First-principles data

InAlGaAs$_{2}$Sb (Cm, no. 8) was studied in PBE0+SOC, where its average volume per atom equals 27 Å³/atom. Within B3PW91, InAlPAs (Pmc2$_{1}$, no. 26) is found to have a calculated band gap E$_{g}$ of 2.3 eV.